Calculated properties

## Nb<sub>3</sub>V<sub>2</sub>CN<sub>4</sub> (No. 38), +4.5% biaxial strain in the (010) plane, other dimensions held
PBEsol results
DOS within ~0.2 eV of E<sub>F</sub>: 0.436 states/eV per atom
E<sub>strain</sub>: 91.98 meV atom⁻¹
mean in-plane stress σ<sub>∥</sub> (positive = tensile): 30.26 GPa

## V2WMoTe8 (P3m1), +1% biaxial strain in the (0001) plane
PBE results
total magnetic moment per atom: 0.14 μB per atom

## TiSnTaS<sub>6</sub>, ultrathin sheet
r2SCAN results
remark: doubtful
work function φ: 5.72 eV

## Ge<sub>3</sub>Hf<sub>3</sub>N<sub>8</sub> (No. 6)
HSE06 results
theoretical lowest direct band-gap energy E<sub>dir</sub>: 2.747 eV